| compound | system | functional | remark | result |
|---|---|---|---|---|
| amorphous InGaZnO4 generated with a cooling rate of 3 K/ps | O atom (of a hydroxyl; neighbours Zn at 1.99 Å (which has 4 O), In at 2.32 Å (6 O); H at 0.962 Å; 0.96 Å from the defect) at interstitial H (charge -1; as a hydroxyl; nearest metals Zn at 2.5 Å, Ga at 2.7 Å, Ga at 2.8 Å, Zn at 2.8 Å and In at 2.9 Å) | HSE06 ΔSCF on r2SCAN geometries | a learned potential made the glass; metals trap two of the electrons, and in HSE06 such forms are almost never as stable as charge +1; without the cell's charged background, about 0.2 eV higher per unit of positive charge | O 1s core-level shift (CLS) from the mean O binding energy in the pristine film 0.21 eV |
| an extra Cu atom in organosilicate glass (SiCOH) with CH2 as a quarter of its bridges | charge +1, Fermi level at mid-gap, mean over cells' lowest sites | PBEsol on r2SCAN geometries | not checked against measurements; the glass is a bond-switching model | formation energy with μ_Cu = E(bulk Cu) 2.64 eV; dissolution energy with respect to a free Cu atom -1.43 eV |
| germanium-I | carbon interstitial (C_i) | r2SCAN with HSE06 band edges | an unsure finite-size correction; a lower state may be missing; a charge may not be stable; unreliable, as a larger cell changes the relaxation energy greatly; this method missed its lab check on levels | average phonon energy for electron capture in charge state +1 27 meV |
| HexSH adsorbed on W(110), with half a layer of O in threefold hollows (2×1) | 0.88 intact molecules per nm² | rev-vdW-DF2 | at best metastable, as a reacted form is lower in r2SCAN+rVV10 | shortest adsorbate–surface S–W distance 2.44 Å |